## C_O near the a-HfO2/a-In3GaZn2O8 interface, 0.5 Å from interface 1 on the amorphous In3GaZn2O8 side
r²SCAN results
remark: one site in one model; one charge is only metastable; includes a wider rearrangement of the stack; the same calculation in HSE06 missed its lab check
thermodynamic transition level ε(+2/+1) relative to the valence band maximum of amorphous In3GaZn2O8: 2.56 eV

## N substituting for O, with H added, near the a-Al2O3/a-In3GaZn2O8 interface, 0.1 Å from interface 1 on the amorphous In3GaZn2O8 side
HSE results
remark: one site in one model; one charge is only metastable; the glass itself may hold the carrier; the passivant doesn't stay bonded at the defect; includes a wider rearrangement of the stack; its depth differs with its charge; this method missed its lab check
thermodynamic transition level ε(+4/+3) relative to the valence band maximum of amorphous In3GaZn2O8: 2.85 eV